| Formula | Symmetry | Case | Method | Remark | log₁₀ solubility of N (N/host atomic ratio) at 100 °C | log₁₀ solubility of N (N/host atomic ratio) at 400 °C | log₁₀ solubility of N (N/host atomic ratio) at 800 °C |
|---|---|---|---|---|---|---|---|
| IrO2 | #136 | point defect N_i, N_O plus the kicked-out O atom, p_N2 = 1 bar, competing compounds not considered | r²SCAN | not checked against measurements | -59.8 | -35.2 | -23.8 |